Computed values

a-In–Ga–Zn–O with cation ratio In:Ga:Zn = 3:1:2, Ga atom (neighbours O at 1.82, 1.83, 1.86 and 1.90 Å; nearest metal Ga at 3.13 Å), defect-free, melt-quenched sample 3 by r2SCAN ΔSCF (remark: not checked against measurements; a learned potential made the glass) → Ga 2p chemical shift in binding energy, referenced to the average of all Ga sites in the defect-free film 0.14 eV
aqueous [CuF2(H2O)4] complex, six-coordinate octahedral, total spin 1/2 by B3LYP-D4/C-PCM with 12 explicit outer waters (remark: a structure keeps a stray imaginary mode) → mean distance from copper to the coordinated fluorine atoms 1.958 Å, mean Cu–O(water) bond distance 2.252 Å, count of donated hydrogen bonds to outer-sphere water 8, number of hydrogen bonds accepted from outer-sphere water molecules 8
Sc–Ga pair (neutral atoms, isolated), lowest-energy state found, separate α and β spatial orbitals by scalar-relativistic r2SCAN → twice the total spin projection (2S_z) at 0.2 Å 2, twice the total spin projection (2S_z) at 0.25 Å 4, twice the total spin projection (2S_z) at 0.35 Å 2, twice the total spin projection (2S_z) at 0.4 Å 2, twice the total spin projection (2S_z) at 0.45 Å 2, twice the total spin projection (2S_z) at 0.5 Å 2
bilayer of a-HfO2 on top of a-InGa3Zn2O8, model's 15 Zn atoms bonded to four O in the amorphous InGa3Zn2O8 in a stack by PBEsol on HSE06 geometries (remark: atoms' shifts narrowly missed their lab check; one small model of the interface) → mean initial-state Zn 2p binding energy shift relative to the average in the amorphous InGa3Zn2O8 interior -0.05 eV, initial-state Zn 2p XPS shift (minimum, referenced to the average peak position inside the amorphous InGa3Zn2O8 film) -0.61 eV, maximum initial-state Zn 2p core-level shift relative to the mean line inside the amorphous InGa3Zn2O8 0.45 eV
the aqueous cleavage of the Si-Ge bond of Si(GeH3)(OH)2-GeH3 (a cluster model of SiGe) by H2F3⁻, 3 further explicit waters, etchant at 1 mol/L, associative path by B3LYP-D4/C-PCM (remark: this method missed its lab check; ωB97M-V's barriers for Ge and SiGe are far above those from measured etch rates) → Gibbs free energy increase at 25 °C between the two points that define the ωB97M-V barrier 52.3 kJ/mol
MoCl5 adsorbed on bare NiSi(010), in the setting Pnma, whose b is the shortest axis, coverage 0.89 per nm², intact by r2SCAN+rVV10 (remark: partly dissociated, with a bond stretched by over 18%; the thin slab distorts; the surface is metastable, as it has a lower form; at best metastable, as a reacted form is lower in r2SCAN+rVV10) → surface deformation energy 0.39 eV, energy cost of distorting the adsorbate from its free geometry to its adsorbed geometry 3.40 eV, ΔE_int of the deformed adsorbate and slab -8.37 eV, nonlocal vdW term of the adsorption energy -0.75 eV, ΔE_ZPE on adsorption 0.02 eV, highest harmonic wavenumber of the adsorbate 394 1/cm
bare Mo(110), reaction OH* → O* + H* (ligand's decomposition on a metal; following H2O → OH* + H), 1.12 nm² cell by r2SCAN+rVV10 (remark: not checked against measurements) → reaction energy, E(products) − E(reactants) -1.11 eV, energy of reaction to the product, lowest-energy site found -1.17 eV
Al2O3/Al0.25Ga0.75N(0001), O vacancy (charge +2; 0.8 Å into the amorphous Al2O3 from the interface at the Ga face (0001) of Al0.25Ga0.75N; nearest its centre are Al at 2.1 Å, O at 2.2 Å and Al at 2.2 Å) in a stack by PBEsol on HSE06 geometries (remark: atoms' shifts narrowly missed their lab check; one small model of the interface; the glass has partly ordered) → defect-induced initial-state N 1s core-level shift for one atom 2.5 Å from the defect center 1.43 eV, defect-induced initial-state O 1s core-level shift for one atom 2.6 Å from the defect center 1.05 eV, defect-induced initial-state O 1s core-level shift for one atom 2.9 Å from the defect center 0.78 eV, defect-induced initial-state Al 2p core-level shift for one atom 3.0 Å from the defect center 0.85 eV, initial-state O 1s core-electron binding energy shift (ΔCEBE) induced by the defect on one atom lying 3.1 Å from its centre, the lower in value of 2 classes at that radius 0.67 eV, defect-induced O 1s BE shift without final-state effects (one atom 3.1 Å from the defect center, higher signed value of the 2 site types there) 0.85 eV
gaseous AsN⁻, doublet, anion of: arsenic mononitride by ωB97X-D3(BJ) → Hirshfeld atomic charge of As -0.44 e, Hirshfeld atomic charge of N -0.56 e, As Hirshfeld spin population 0.47, N Hirshfeld spin population 0.53
alpha-Al2O3 in R-3c, Re on Al's site by DD-RSH-CAM → closest rhenium–oxygen distance, charge state -2 2.14 Å, displacement of Re from the lattice site in charge state -2 0.14 Å
zincblende zinc selenide in F-43m, germanium substituting for zinc by r2SCAN with HSE06 band edges (remark: such peaks were too low in GaN) → peak photon energy emitted if hole capture by the 0 charge state is radiative 0.88 eV
short-circuited thin-film capacitor of (001)-oriented P4mm PbZr0.5Ti0.5O3 contacted by the MoO2 planes of two SrMoO3(001) electrodes, 17 cation planes thick, ending in PbO, ordered alloy, cubic perovskite SrMoO3 strained to fit the film, abrupt single-domain model by r2SCAN+rVV10 (remark: not checked against measurements; sensitive to spin; carriers spilled into the film in r2SCAN+rVV10, so barriers and fields reflect a pinned band edge, not the interface) → electric displacement field at the center of the film 74.5 μC/cm²